| Formula | Space group | Functional | Remark | Result |
|---|---|---|---|---|
| Hg4Mg2CeLa | R-3m | DFT (r2SCAN) | - | 5d-projected local density of states at the Fermi level per eV per lanthanum atom 0.64; 4f-projected local density of states at the Fermi level per eV per lanthanum atom 0.15; 5d-projected local density of states at the Fermi level per eV per cerium atom 0.60; 4f-projected local density of states at the Fermi level per eV per cerium atom 0.75; 5d-projected local density of states at the Fermi level per eV per mercury atom 0.015 |
| CoLa2P | Amm2 | DFT (r2SCAN) | - | average interband dielectric loss factor ε″ over the 800–2500 nm band 28 |
| Mn6ScGe6 | P6/mmm | DFT (r2SCAN) | - | 3d-projected local density of states at the Fermi level per eV per scandium atom 0.29; 3d-projected local density of states at the Fermi level per eV per manganese atom 0.34; 4s-projected local density of states at the Fermi level per eV per germanium atom 0.007; 4p-projected local density of states at the Fermi level per eV per germanium atom 0.088 |
| Au4Ag2MgLa | R-3m | DFT (r2SCAN) | - | Mg–Au nearest-neighbor distance 2.70 Å; Ag–Au nearest-neighbor distance 2.82 Å; La–Au nearest-neighbor distance 3.13 Å |
| SnPdAs | F-43m | DFT (r2SCAN) | - | average partial charge on palladium by Bader partitioning -0.47 e; average partial charge on tin by Bader partitioning 0.71 e; average partial charge on arsenic by Bader partitioning -0.25 e |
| La2C | Cmce | r2SCAN+rVV10 | elastically unstable | C44 0.0 GPa; C55 -0.7 GPa; C66 27.7 GPa |
| AlCrVC | P63mc | DFT (r2SCAN) | - | average partial charge on vanadium by Bader partitioning 0.99 e; average partial charge on chromium by Bader partitioning 0.69 e; average partial charge on aluminum by Bader partitioning -0.03 e; average partial charge on carbon by Bader partitioning -1.65 e |
| ordered TiIn0.75Ga0.25 | P4/mmm | DFT (r2SCAN) | - | 3d-projected local density of states at the Fermi level per eV per titanium atom 0.88; 5s-projected local density of states at the Fermi level per eV per indium atom 0.009; 5p-projected local density of states at the Fermi level per eV per indium atom 0.12; 4s-projected local density of states at the Fermi level per eV per gallium atom 0.009; 4p-projected local density of states at the Fermi level per eV per gallium atom 0.13 |
| BiIn2Au8 | P-1 | DFT (r2SCAN) | - | C44 15.3 GPa; C55 16.5 GPa; C66 12.0 GPa; C14 -0.9 GPa; C15 6.5 GPa; C16 0.3 GPa |
| K5C3N6 | Im-3m | DFT (r2SCAN) | - | ħω_p (intraband, unscreened) 0.90 eV; position of the lowest plasmon resonance 0.77 eV; optical transparency window width ΔE above the plasmon 4.83 eV; solar absorptivity of the opaque material 90 %; luminous transmittance T_lum for a 10 nm thin film 99 %; average interband dielectric loss factor ε″ over the 800–2500 nm band 0.01 |
| In2Au5Ca | Immm | DFT (r2SCAN) | - | perceptual lightness L* 88; a* 0.00; b* (CIELAB color) 3; CIELAB chroma 3 |
| Ga2InLa8 | C2/m | DFT (r2SCAN) | - | La–Ga nearest-neighbor distance 3.11 Å; La–La nearest-neighbor distance 3.23 Å; La–In nearest-neighbor distance 3.42 Å |
| Zn5Pd6Y | Cmmm | DFT (r2SCAN) | - | principal EFG component V_zz at the Y site -2.09 ×10²¹ V/m²; η_Q(Y) 0.64 |
| N2H8ReCl6 | Fm-3m | r2SCAN+rVV10 | - | N–H nearest-neighbor distance 1.03 Å; Re–Cl nearest-neighbor distance 2.36 Å |
| KCo2In9 | P6/mmm | DFT (r2SCAN) | - | K 3p electron count per atom (filled states) 6.0; normalized first moment of the occupied K 3p projected density of states about E_F -15.29 eV; Co 3d electron count per atom (filled states) 8.0; normalized first moment of the occupied Co 3d projected density of states about E_F -1.50 eV; In 5s electron count per atom (filled states) 1.1; normalized first moment of the occupied In 5s projected density of states about E_F -5.43 eV |
| Nd4MgIr | F-43m | DFT (r2SCAN) | - | imaginary part of the dielectric constant due to interband transitions at 3 eV 12; imaginary part of the dielectric constant due to interband transitions at 5 eV 4.5 |
| WCaSbO6 | C2/c | r2SCAN+U | - | ΔE_f -2.28 eV atom⁻¹ |
| C14H19N2O2 | Cc | r2SCAN+rVV10 | - | H–N nearest-neighbor distance 1.02 Å; C–H nearest-neighbor distance 1.08 Å; C–O nearest-neighbor distance 1.23 Å; O–N nearest-neighbor distance 1.27 Å; C–N nearest-neighbor distance 1.36 Å; C–C nearest-neighbor distance 1.39 Å |
| Zn4Ca3P2 | P-62m | DFT (r2SCAN) | - | compression modulus 60 GPa |
| Ag2Pd7La3 | R-3m | DFT (r2SCAN) | - | 5d-projected local density of states at the Fermi level per eV per lanthanum atom 0.66; 4f-projected local density of states at the Fermi level per eV per lanthanum atom 0.078; 4d-projected local density of states at the Fermi level per eV per palladium atom 0.18; 4d-projected local density of states at the Fermi level per eV per silver atom 0.045 |
| Ba3SiO | Pm-3m | r2SCAN+rVV10 | - | intraband plasma frequency 0.41 eV; rms electron group velocity at E_F 3.26 ×10⁵ m/s |
| Hf3RuIr2 | Cmmm | DFT (r2SCAN) | - | local magnetic moment on Ru 0.39 Bohr magnetons |
| CoMnSrP2 | I-4m2 | hybrid DFT (HSE06) | - | theoretical band gap in one spin channel 1.07 eV |
| Co5CrTi6 | Cmmm | DFT (r2SCAN) | - | C44 78.7 GPa; C55 79.5 GPa; C66 93.0 GPa |